First-principles data

bare ruthenium(0001), reaction HfCl4 → HfCl3* + Cl* at a full inhibitor layer of pivalic acid (bound by tBuCOOH → C5H9O2* + ½ H2; 3.8 per nm²), 1.57 nm² supercell, gas pressure 10 Pa / transition-state theory on rev-vdW-DF2//r2SCAN+rVV10 (remark: not checked against measurements; from a constrained structure, not a true saddle; the top may be a constrained point on the way into the layer; with estimated vibrations) / log10 of the site-normalized net reaction rate in s⁻¹ at 150 °C, with competing channels neglected: -1.2 / log10 of the site-normalized net reaction rate in s⁻¹ at 250 °C, with competing channels neglected: -1.5 / log10 of the site-normalized net reaction rate in s⁻¹ at 350 °C, with competing channels neglected: -3.1
bare W(110), reaction ZrCl4 → ZrCl3* + Cl* at a full inhibitor layer of aniline (bound by aniline → C6H6N* + ½ H2; 2.0 per nm²), less one molecule per cell,, 1.48 nm² cell, gas at 10 Pa / transition-state theory on rev-vdW-DF2//r2SCAN+rVV10 (remark: not checked against measurements; the product can fall back, so it assumes a further step that takes 1 s; with estimated vibrations) / log10 of the site-normalized net reaction rate in s⁻¹ at 150 °C, with competing channels neglected: -2.9 / log10 of the site-normalized net reaction rate in s⁻¹ at 250 °C, with competing channels neglected: -2.3 / log10 of the site-normalized net reaction rate in s⁻¹ at 350 °C, with competing channels neglected: -2.0
dehydrated surface of amorphous SiO2 bearing strained, exposed Si centers and 1.4 free OH groups per square nanometer, reaction SiHCl3 → SiCl3* + H*, 1.45 nm² supercell, gas pressure 10 Pa / transition-state theory on optB88-vdW//r2SCAN+rVV10 (remark: r2SCAN+rVV10 missed its lab check on sticking probabilities; one patch of a glass that a learned potential made; the product can fall back, so it assumes a further step that takes 1 s; the slab has a lower form) / log10 of the site-normalized net reaction rate in s⁻¹ at 150 °C, with competing channels neglected: -2.1 / log10 of the site-normalized net reaction rate in s⁻¹ at 250 °C, with competing channels neglected: -1.8 / log10 of the site-normalized net reaction rate in s⁻¹ at 350 °C, with competing channels neglected: -1.5 / log10 of the site-normalized net reaction rate in s⁻¹ at 450 °C, with competing channels neglected: -2.3
amorphous Si3N4 with 4.3 NH2 and 4.3 NH per nm², reaction N-H* + HfI4 → N-HfI3* + HI at a full inhibitor layer of acetylacetone (enol) (bound by Hacac + NH2* → C5H7O2* + NH3; 3.4 per nm²), less one molecule per cell,, 1.16 nm² cell, gas at 10 Pa / transition-state theory on ωB97M-V//r2SCAN+rVV10 (remark: not checked against measurements; from a constrained structure, not a true saddle; its edge-sharing tetrahedra may be unusually reactive; one patch of a glass that a learned potential made; the slab has a lower form; with estimated vibrations) / log10 of the site-normalized net reaction rate in s⁻¹ at 150 °C, with competing channels neglected: -22.1 / log10 of the site-normalized net reaction rate in s⁻¹ at 250 °C, with competing channels neglected: -15.6 / log10 of the site-normalized net reaction rate in s⁻¹ at 350 °C, with competing channels neglected: -12.0
OH-terminated amorphous Al2O3 (7.2 OH nm⁻²), reaction O-[C2H6ClSi]* + MoCl5 → O-MoCl4* + [C2H6ClSi]Cl at a full inhibitor layer of dichlorodimethylsilane (bound by SiMe2Cl2 + H* → SiC2H6Cl* + HCl; 3.6 per nm²), less one molecule per cell,, 1.11 nm² supercell, gas pressure 10 Pa / transition-state theory on rev-vdW-DF2//r2SCAN+rVV10 (remark: not checked against measurements; an unconfirmed saddle; one patch of a glass that a learned potential made; the separated products may be too high; the slab has a lower form; with estimated vibrations) / log10 of the site-normalized net reaction rate in s⁻¹ at 250 °C, with competing channels neglected: -11.1 / log10 of the site-normalized net reaction rate in s⁻¹ at 400 °C, with competing channels neglected: -9.2 / log10 of the site-normalized net reaction rate in s⁻¹ at 550 °C, with competing channels neglected: -7.9
OH-terminated amorphous HfO2 (6.7 OH nm⁻²), reaction O-H* + BuCHCH2 → O-(BuCHCH2·H)* (BuCHCH2 = 1-hexene), 1.19 nm² supercell, gas pressure 10 Pa / transition-state theory on ωB97M-V//r2SCAN+rVV10 (remark: r2SCAN+rVV10 missed its lab check on sticking probabilities; includes a surface proton's move; one patch of a glass that a learned potential made; the product can fall back, so it assumes a further step that takes 1 s) / log10 of the site-normalized net reaction rate in s⁻¹ at 150 °C, with competing channels neglected: -16.9 / log10 of the site-normalized net reaction rate in s⁻¹ at 250 °C, with competing channels neglected: -14.1 / log10 of the site-normalized net reaction rate in s⁻¹ at 350 °C, with competing channels neglected: -12.3 / log10 of the site-normalized net reaction rate in s⁻¹ at 450 °C, with competing channels neglected: -12.1
bare Cu(111), reaction HfCp2Me2 → C12H15Hf* + H* (by C-H scission; HfCp2Me2 = bis(cyclopentadienyl)dimethylhafnium), 0.88 nm² cell, gas at 10 Pa / transition-state theory on rev-vdW-DF2//r2SCAN+rVV10 (remark: this method missed its lab check on sticking probabilities; assumes that the H is carried off; with estimated vibrations) / log10 of the site-normalized net reaction rate in s⁻¹ at 150 °C, with competing channels neglected: -9.1 / log10 of the site-normalized net reaction rate in s⁻¹ at 250 °C, with competing channels neglected: -7.7 / log10 of the site-normalized net reaction rate in s⁻¹ at 350 °C, with competing channels neglected: -6.8 / log10 of the site-normalized net reaction rate in s⁻¹ at 450 °C, with competing channels neglected: -6.1
clean TiN(100) surface, reaction Si(nPr)(OMe)3 → C6H15O3Si* + H* (by C-H scission, with the H going to the surface's N; Si(nPr)(OMe)3 = trimethoxy(propyl)silane), 1.16 nm² supercell, gas pressure 10 Pa / transition-state theory on optB88-vdW//r2SCAN+rVV10 (remark: r2SCAN+rVV10 missed its lab check on sticking probabilities; crowded by its periodic images; the product can fall back, so it assumes a further step that takes 1 s; with estimated vibrations) / log10 of the site-normalized net reaction rate in s⁻¹ at 150 °C, with competing channels neglected: -13.7 / log10 of the site-normalized net reaction rate in s⁻¹ at 250 °C, with competing channels neglected: -10.7 / log10 of the site-normalized net reaction rate in s⁻¹ at 350 °C, with competing channels neglected: -10.4 / log10 of the site-normalized net reaction rate in s⁻¹ at 450 °C, with competing channels neglected: -11.2
bare molybdenum(110), reaction Ru(tmm)(CO)3 → Ru(tmm)(CO)2* + CO* (Ru(tmm)(CO)3 = tricarbonyl(trimethylenemethane)ruthenium) at a full inhibitor layer of acetic acid (bound by AcOH → C2H3O* + O* + ½ H2; 3.9 per nm²), less one molecule per cell,, 1.54 nm² supercell, gas pressure 10 Pa / transition-state theory on rev-vdW-DF2//r2SCAN+rVV10 (remark: not checked against measurements; from a constrained structure, not a true saddle; the inhibitors move aside, over an unknown barrier; the top may be a constrained point on the way into the layer; with estimated vibrations) / log10 of the site-normalized net reaction rate in s⁻¹ at 150 °C, with competing channels neglected: -12.4 / log10 of the site-normalized net reaction rate in s⁻¹ at 250 °C, with competing channels neglected: -10.6 / log10 of the site-normalized net reaction rate in s⁻¹ at 350 °C, with competing channels neglected: -9.4
amorphous Ta2O5 with 4.7 OH per nm², reaction [C5H7O2]* + HfCl4 → Cl* + [C5H7O2]HfCl3* at a full inhibitor layer of acetylacetone (enol) (bound by Hacac + OH* → C5H7O2* + H2O; 3.1 per nm²), 1.27 nm² cell, gas at 10 Pa / transition-state theory on HSE06-D3(BJ)//r2SCAN+rVV10 (remark: not checked against measurements; from a constrained structure, not a true saddle; in the adsorbed product the ligand only bridges to the surface; one patch of a glass that a learned potential made; the product can fall back, so it assumes a further step that takes 1 s; the slab has a lower form; the top may be a constrained point on the way into the layer; with estimated vibrations) / log10 of the site-normalized net reaction rate in s⁻¹ at 150 °C, with competing channels neglected: -6.5 / log10 of the site-normalized net reaction rate in s⁻¹ at 250 °C, with competing channels neglected: -5.3 / log10 of the site-normalized net reaction rate in s⁻¹ at 350 °C, with competing channels neglected: -4.4
monoclinic ZrO2(-111), hydroxylated (4.5 bridging OH per nm²), reaction O-H* + Ru(chd)(CO)3 → O-Ru(CO)3(chd·H)* (Ru(chd)(CO)3 = tricarbonyl(1,3-cyclohexadiene)ruthenium), 1.33 nm² supercell, gas pressure 10 Pa / transition-state theory on rev-vdW-DF2//r2SCAN+rVV10 (remark: this method missed its lab check on sticking probabilities; a lower path may exist; the product can fall back, so it assumes a further step that takes 1 s; with estimated vibrations) / log10 of the site-normalized net reaction rate in s⁻¹ at 150 °C, with competing channels neglected: -19.5 / log10 of the site-normalized net reaction rate in s⁻¹ at 250 °C, with competing channels neglected: -16.5 / log10 of the site-normalized net reaction rate in s⁻¹ at 350 °C, with competing channels neglected: -15.4 / log10 of the site-normalized net reaction rate in s⁻¹ at 450 °C, with competing channels neglected: -15.5